DFT results

* Al migration along the Σ5 (310)[001] symmetric tilt grain boundary in fcc Rh: RPBE (remark: the same calculation in r2SCAN missed its lab check) segregation energy from its most stable site in bulk Rh (negative if bound) -0.16 eV